First-principles data

| crystal | functional | remark | atomic exchange rate per path, adatom with surface atom, at 25 °C [s⁻¹] | atomic exchange rate per path, adatom with surface atom, at 100 °C [s⁻¹] | atomic exchange rate per path, adatom with surface atom, at 250 °C [s⁻¹] | atomic exchange rate per path, adatom with surface atom, at 400 °C [s⁻¹] |
|---|---|---|---|---|---|---|
| one Cu adatom on Cu(111) with substitutional Mo at x = 0.25 in the first atomic layer | transition-state theory on RPBE with PBEsol's prefactor | not checked against measurements; the added element's arrangement is assumed; the prefactor is assumed, and may be tenfold off | 9100 | 450000 | 3.8e+07 | 4.5e+08 |